First-principles data

Pt5 on S-deficient monolayer MoS₂ (freestanding, one S vacancy per 16 top S sites) (lowest form found, unreacted with the surface) was studied in rev-vdW-DF2 (remark: the same calculation in r2SCAN+rVV10 missed its lab check; the program warned about an electronic state), where its average binding energy per atom of the supported cluster, free-atom reference (positive = bound) equals 4.56 eV. Within DD-RSH-CAM, the Ag_Ga defect in α-GaN is found to have an E_ZPL (electron capture, initial charge 0) of 2.03 eV, a lattice reorganization energy λ (e⁻ capture, initial q = 0) of 0.40 eV, a mean energy of the phonons coupled to electron capture by a center of charge 0 of 63 meV, a Huang–Rhys factor (lower bound) for electron capture in the 0 charge state of 6.4, a classical electron capture barrier ΔEb (initial charge 0) of 1.64 eV and a photoluminescence peak energy for radiative recombination of a conduction-band electron with the defect in charge state 0 of 1.62 eV. Within r2SCAN+rVV10//rev-vdW-DF2, the loss of one Br atom from adsorbed AlHBr to the W(110) surface, leaving AlH* and Br* (remark: this method puts whole depositions too far uphill) is found to have a reaction energy relative to isolated adsorbed species, without coadsorbate interactions of -0.18 eV. Within CCSD(T)//ωB97X-D3(BJ), the splitting of a free CH₂Br₂ molecule into neutral CHBr₂ and H fragments (remark: not checked against measurements) is found to have a ΔE_diss(0 K) of 4.12 eV. Within DFT-r2SCAN, Al on Hf's site next to interstitial H in HfZrO4 (space group Pc) (polar orthorhombic phase, Hf and Zr in alternate (001) planes, charge -2, C1 symmetry, local vibrational mode: the highest of 3) is found to have a fractional contribution of the defect's hydrogen atom to the kinetic energy of the mode of 0.98. A Ga atom (bonded to 4 O; 3.81 Å from the defect) at an O vacancy holding one H (charge +1; as H on metal; the missing O was bonded to 1 Ga and 2 Zn; nearest metals Ga at 1.8 Å, Zn at 1.9 Å, Zn at 2.3 Å, Zn at 2.6 Å and Ga at 3.3 Å) in amorphous In-Ga-Zn-O (In:Ga:Zn = 1:3:6) was studied in DFT-r2SCAN (remark: not checked against measurements; a learned potential made the glass; without the cell's charged background, about 0.2 eV higher per unit of positive charge; with the core hole its sign may differ), where its initial-state ΔBE(Ga 1s) vs. the Ga mean in the defect-free film equals 0.34 eV and its ΔEB(Ga 1s, initial state) with respect to the same site in the defect-free cell equals 0.29 eV. Within B2GP-PLYP-D3(BJ)//ωB97X-D3(BJ), the gas-phase dissociation MoCp(OH) → MoCp + OH (remark: not checked against measurements) is found to have a ΔE_diss(0 K) of 5.52 eV. Within PBEsol (partly with r2SCAN force constants) + T-matrix and Boltzmann transport, the N_As defect in zinc blende InAs (space group F4̄3m) (neutral, 1e20 defects/cm³) (remark: the same calculation in r2SCAN missed its lab check; the host's gap nearly or wholly closes in this functional) is found to have a κ_lat at room temperature with the defects modeled as pure mass disorder of 18.6 W/(m K) and a lattice thermal conductivity κL at room temperature including only the force-constant perturbation of the defect of 16.5 W/(m K).